Within DFT-r2SCAN, the neutral carbon interstitial (C_{i}) in AuTi6As2 (P31m, No. 157) (27-site supercell) is found to have a density of states within about 0.4 eV of the Fermi level of 0.667 states/eV per atom.
Within DFT (LDA), FeNb2B2 (P4/mbm, No. 127) is found to have a density of states within about 0.4 eV of the Fermi level of 0.586 states/eV per atom, a spin polarisation near the Fermi level of 35.03 %, a largest spin moment on one atom of 1.406 μB and an orbital moment of the most magnetic element of 0.037 μB.
In2Ni2Ca (P-1, No. 2) was studied in HISS (remark: doubtful: it relaxed to a cell whose proportions differ from the given one's by over 8%), where its density of states within about 0.4 eV of the Fermi level equals 0.360 states/eV per atom.
A neutral Y-on-Sc antisite (next to 12 Sc) in YSc4 (I4/mmm) (25-atom cell) was studied in DFT-r2SCAN, where its density of states within about 0.4 eV of the Fermi level equals 1.753 states/eV per atom.
Se substituting for Te in Sb3Te2 (R-3m) (1 in 26) was studied in DFT-r2SCAN, where its density of states within about 0.4 eV of the Fermi level equals 0.488 states/eV per atom.
Within optB88-vdW, a substitutional nickel impurity at the silicon site (Ni_{Si}) in Ru2Si (Pnma, No. 62) (site fraction 1/8) is found to have a density of states within about 0.4 eV of the Fermi level of 0.899 states/eV per atom.
A neutral silicon-on-gallium antisite defect (Si_{Ga}) in GaY2Si2 (P4/mbm, No. 127) (30-site supercell) was studied in DFT-PBEsol, where its density of states within about 0.4 eV of the Fermi level equals 0.372 states/eV per atom.
A substitutional titanium impurity at the niobium site (Ti_{Nb}) in W5NbTa2 (P-4m2, No. 115) (site fraction 1/4) was studied in DFT-HSE06, where its density of states within about 0.4 eV of the Fermi level equals 0.521 states/eV per atom.
NbTaTiC3 (P3m1, No. 156) was studied in DFT-HSE06, where its density of states within about 0.4 eV of the Fermi level equals 0.254 states/eV per atom.
Within mBEEF, Sn2Au3Mg8 (Cmmm, No. 65) is found to have a density of states within about 0.4 eV of the Fermi level of 0.302 states/eV per atom.
Within DFT-HSE06, Al8Au4CaSi (P4mm, No. 99) is found to have a density of states within about 0.4 eV of the Fermi level of 0.229 states/eV per atom.
Within mBEEF, a substitutional tin impurity at the magnesium site (Sn_{Mg}) (site 2 of 3) in InMg7 (P-6m2, No. 187) (1.59% Sn-doped) is found to have a density of states within about 0.4 eV of the Fermi level of 0.391 states/eV per atom.
MgAl11N8As4 (Cm) (close pair) was studied in DFT-r2SCAN, where its density of states within about 0.4 eV of the Fermi level equals 0.081 states/eV per atom and its interaction energy of the pair (negative for attraction) equals 1.020 eV.
A substitutional titanium impurity at the scandium site (Ti_{Sc}) (7-fold site) in Ir3Sc4 (R-3m, No. 166) (site fraction 1/16) was studied in DFT-PBEsol, where its density of states within about 0.4 eV of the Fermi level equals 0.507 states/eV per atom.
Within DFT-PBEsol, monoclinic CoSb2 (P21/c) is found to have a density of states within about 0.4 eV of the Fermi level of 0.276 states/eV per atom.
Within DFT-r2SCAN, a neutral cobalt-on-copper antisite defect (Co_{Cu}) (site 3 of 3) in Cu7Co (I4/mmm, No. 139) (32-site supercell) is found to have a density of states within about 0.4 eV of the Fermi level of 0.377 states/eV per atom and a largest spin moment on one atom of 1.883 μB.
Within DFT-PBEsol, ZrN (P-62m, No. 189) is found to have a density of states within about 0.4 eV of the Fermi level of 0.575 states/eV per atom.
Within r²SCAN+rVV10, Ta2PdTe6 (C2/m, No. 12) is found to have a density of states within about 0.4 eV of the Fermi level of 0.266 states/eV per atom.
Within DFT-r2SCAN, Mo6Ta2Ti (P-31m, No. 162) is found to have a density of states within about 0.4 eV of the Fermi level of 0.676 states/eV per atom.
A neutral vacant hafnium site (Vac_{Hf}) in Ni4TiHf2Ge4 (Immm, No. 71) (33-site supercell) was studied in r²SCAN+rVV10, where its density of states within about 0.4 eV of the Fermi level equals 0.507 states/eV per atom.
A neutral La vacancy (next to 3 S and 3 Se) in La8AsSe4S3 (R-3m) (32-atom cell) was studied in DFT-HSE06, where its density of states within about 0.4 eV of the Fermi level equals 0.386 states/eV per atom.
A neutral Lu vacancy (8-fold site) in Lu5Tl3 (P63/mcm) (32-atom cell) was studied in DFT-HSE06, where its density of states within about 0.4 eV of the Fermi level equals 0.753 states/eV per atom.
Within DFT-r2SCAN, a substitutional niobium impurity at the molybdenum site (Nb_{Mo}) in tetragonal MoFeSr2O6 (I4/m, No. 87) (site fraction 1/4) is found to have a density of states within about 0.4 eV of the Fermi level of 0.160 states/eV per atom, a spin polarisation near the Fermi level of -99.07 %, a net spin moment of the cell of 17 μB and a largest spin moment on one atom of 3.886 μB.
Rhenium on a lattice site (Re_{Ni}) in Ni (Fm-3m, No. 225) (site fraction 1/27) was studied in DFT-HSE06 (remark: doubtful: the cells may be in different spin or electronic states, so their differences needn't come from the stated change), where its density of states within about 0.4 eV of the Fermi level equals 0.319 states/eV per atom, its spin polarisation near the Fermi level equals -23.58 %, its net spin moment of the cell equals 25.22 μB and its largest spin moment on one atom equals 1.271 μB.
Pd2P (P31m, No. 157) was studied in DFT-PBEsol, where its density of states within about 0.4 eV of the Fermi level equals 0.520 states/eV per atom.
A neutral vacant silver site (Vac_{Ag}) in Ag2PtBa4 (P-1, No. 2) (35-site supercell) was studied in DFT-HSE06, where its density of states within about 0.4 eV of the Fermi level equals 0.531 states/eV per atom.
Pd9Ca2Sb4 (P-3m1, No. 164) was studied in r²SCAN+SOC, where its density of states within about 0.4 eV of the Fermi level equals 0.455 states/eV per atom.
Within BEEF-vdW, a substitutional titanium impurity at the tantalum site (Ti_{Ta}) in ZnPd9Ta2 (P4/mmm, No. 123) (site fraction 1/8) (remark: doubtful) is found to have a density of states within about 0.4 eV of the Fermi level of 0.330 states/eV per atom.
A neutral vacant tungsten site (Vac_{W}) (site 2 of 3) in W3TaS2Se6 (Pmm2, No. 25) (24-site supercell) was studied in DFT-r2SCAN, where its density of states within about 0.4 eV of the Fermi level equals 0.259 states/eV per atom.
Al3NiAu2Zr2Hf (Amm2, No. 38) was studied in r²SCAN+rVV10, where its density of states within about 0.4 eV of the Fermi level equals 0.406 states/eV per atom.
A substitutional tungsten impurity at the uranium site (W_{U}) in La2O3-type U2N3 (site fraction 1/12) was studied in DFT-PBEsol, where its density of states within about 0.4 eV of the Fermi level equals 1.342 states/eV per atom, its spin polarisation near the Fermi level equals 47.88 %, its net spin moment of the cell equals 17.18 μB and its largest spin moment on one atom equals 1.310 μB.
A neutral vacant titanium site (Va_{Ti}) in V2Ti (Fd-3m, No. 227) (24-site supercell) was studied in DFT-r2SCAN, where its density of states within about 0.4 eV of the Fermi level equals 1.396 states/eV per atom.